Computed values

With DFT-PBE, we obtain for wurtzite MgO [P63mc] a mean electronic relative permittivity of 3.016. Experiment gives MgO (rocksalt, Fm-3m) an electronic permittivity of 2.94.
Calculations on the strontium hafnium phosphide SrHfP₂ [R3̄m] (at 1.5 GPa) with LDA+U yield a density of states within about 0.2 eV of the Fermi level of 0.158 states/eV per atom and a mean Fermi velocity of 6.130 10⁵ m/s.
With DFT-PBEsol, we obtain for the aluminum hafnium zirconium carbide Al₄HfZrC₅ [R3m] (+3% biaxial strain parallel to (0001)) a density of states within about 0.4 eV of the Fermi level of 0.169 states/eV per atom, an energy relative to the unstrained cell of 29.38 meV/atom and a mean in-plane stress, positive in tension of 12.66 GPa.
With DFT-r2SCAN, we obtain for fluorite-type Al₂Cu a density of states within about 0.2 eV of the Fermi level of 0.265 states/eV per atom and a mean Fermi velocity of 11.92 10⁵ m/s.
With DFT-PBEsol, we obtain for InGa3AlAs5 [Imm2] (remark: doubtful: it includes the strain energy of another functional's geometry) a formation energy of -0.29 eV per atom.
With DFT-PBE, we obtain for Ge4SSeTe2 [P2/m] a volume of 24.2 Å³ per atom.
With DFT-PBEsol, we obtain for KO (dipotassium peroxide) [P6̄2m] a lowest optical phonon at the zone centre (negative if imaginary) of 105.8 cm⁻¹, a mean electronic relative permittivity of 2.622, a long-wavelength refractive index (mean over directions) of 1.619 and a birefringence (extraordinary less ordinary index) of 0.068.
Calculations on Y3BiO4Se2 [Amm2] (+1% biaxial strain in the (010) plane) with PBE0@PBE yield a calculated smallest direct gap of 3.672 eV.
Calculations on Ge₄Si₄Ti₃Zr [C2] (uniaxially strained by +0.5% along [001]) with DFT-PBEsol yield a volume of 15.3 Å³ per atom.
With DFT-r2SCAN, we obtain for GeO₇SiY₂ [Cm] (remark: doubtful) a hole mass (harmonic mean over directions) of 2.812 m_e.
Calculations on the indium gallium sulfide InGaS₂ [I4/mcm] (initialized in the I4/mcm phase) with DFT (LDA) (remark: doubtful: it includes the strain energy of another functional's geometry) yield a formation energy of -0.63 eV per atom.
With DFT-PBEsol, we obtain for an atomically thin sheet of Bi₃Ge₂SbTe₈ (biaxial strain ε_∥ = +3%) an ionization potential of 5.26 eV.
With HSE06@PBE, we obtain for Cs2HgCl4 [P21] (+1.6% biaxial strain in the (010) plane, other dimensions held) a calculated smallest direct gap of 4.335 eV.
With AM05, we obtain for TaNiSi [F-43m] (remark: without LO-TO splitting) a highest zone-center phonon frequency of 319 cm⁻¹.
With DFT-r2SCAN, we obtain for CrB (chromium monoboride) [Cmcm] a density of states within about 0.2 eV of the Fermi level of 0.604 states/eV per atom and a mean Fermi velocity of 3.608 10⁵ m/s.
With DFT-r2SCAN, we obtain for Ge₂HfO₈Zr [Cm] a lowest optical phonon at the zone centre (negative if imaginary) of 105.5 cm⁻¹, a mean electronic relative permittivity of 3.793 and a long-wavelength refractive index (mean over directions) of 1.948.